Simulation summary

With GGA-PBE, we obtain for NiIn2 [I4/mcm] a V/N of 19.1 A^3/atom.

Calculations on ordered Cd0.5Hg0.5S0.5Se0.5 [P3m1] (-0.8% uniaxial strain along [0001]) with PBEsol+D3 yield a V/N of 25.5 A^3/atom.